r²SCAN gives Ir-193 Mossbauer data on K₃Ba₃IrO₈ (R-3m) a δ_IS (Ir, rel. to Ir metal) of 1.18 mm/s.
r²SCAN gives CsKCdF4 (I4mm) an in-plane (ab) electron effective mass of 0.51 m₀ and an electron m* (∥ c) of 0.56 m₀.
r²SCAN predicts that Hf₂Nb₄Ga₃C₃ (C2/c) has a mean Bader effective charge Q_B of Hf of 1.66 e, a mean Bader effective charge Q_B of Nb of 1.27 e, a mean Bader effective charge Q_B of Ga of -0.82 e and a mean Bader effective charge Q_B of C of -1.98 e.
r2SCAN+rVV10 gives SrCa₂I₆ (C2/m) a mean Bader atomic volume of strontium of 20.2 Å^3, a mean Bader atomic volume of calcium of 14.7 Å^3 and a mean Bader atomic volume of iodine of 54.0 Å^3.
r²SCAN predicts that PtSnP (P2₁/c) has a number of electrons in occupied 5d states per Pt atom of 8.8, a mean energy of the filled platinum 5d states measured from the Fermi level of -4.56 eV, a number of electrons in occupied 5s states per Sn atom of 1.5, a mean energy of the filled tin 5s states measured from the Fermi level of -7.38 eV, a number of electrons in occupied 5p states per Sn atom of 2.4 and a mean energy of the filled tin 5p states measured from the Fermi level of -3.68 eV.
r²SCAN predicts that La₂Y₂Co (C2/m) has a magnetization of 0.028 T and a spin polarization at E_F of -4 %.
r²SCAN predicts that Rh₂InSi (Pmmn) has an ω_p of 4.63 eV, an rms Fermi velocity ⟨v_F²⟩^(1/2) of 6.74 ×10⁵ m/s, a product of resistivity and mean free path of 16.5 ×10⁻¹⁶ Ω m², a lowest plasma frequency ω_p of 3.61 eV, a highest plasma frequency ω_p in any direction of 5.18 eV and a ρ × λ (best axis) of 12.4 ×10⁻¹⁶ Ω m².
r2SCAN+U shifted to the HSE06 gap predicts that LuMnF₇ (P2₁/m) has an index of refraction at 6° to the a-axis for a wavelength of 589 nm of 1.62, a n (E ∥ b, λ = 589 nm) of 1.64 and an index of refraction at 589 nm almost perpendicular to the ab-plane of 1.67.
r²SCAN gives Ag₅Zn (R-3c) an imaginary dielectric function ε_2 (interband only) at 0.5 eV of 48, an imaginary dielectric function ε_2 (interband only) at 0.75 eV of 21, an imaginary dielectric function ε_2 (interband only) at 1 eV of 21, an imaginary dielectric function ε_2 (interband only) at 1.25 eV of 21, an imaginary dielectric function ε_2 (interband only) at 1.5 eV of 13 and an imaginary dielectric function ε_2 (interband only) at 2 eV of 3.7.
r²SCAN predicts that PaPuMoO6 (P-31c) has an E above hull of 189 meV per atom, an E_coh per atom of 6.68 eV/atom, a crystal density of 8.59 g/cc and a DFT+SOC formation energy of -3.106 eV/atom.
r²SCAN gives CaY₃ (P4/mmm) a nearest-neighbour Y–Y distance of 3.56 Å and a nearest-neighbour Ca–Ca distance of 3.69 Å.
r²SCAN gives K₂TlScBr₆ (R3) a bandgap (r2SCAN, SOC not included) of 3.18 eV.
r2SCAN+rVV10 gives RbKCeCl₆ (P-31c) a V/N of 34.8 A^3/atom.
r²SCAN predicts that Pt2HfSn (Cmcm) has a DOS(E_F) (with SOC) of 0.41 per eV per atom.
r2SCAN+rVV10 shifted to the HSE06 gap predicts that La₃YTe₆ (Pnnm) has a refractive index n (λ → ∞) of 3.13, an optical permittivity ε_opt of 9.78, a refractive index at 589 nm of 3.73, a birefringence in the long-wavelength limit of 0.109, an optical birefringence at 589 nm of 0.246 and a direct optical absorption onset E_onset at 1 μm⁻¹ of 1.09 eV.
r²SCAN predicts that BaAg2Hg2O4 (P4/nbm) has a bulk elastic modulus of 58 GPa.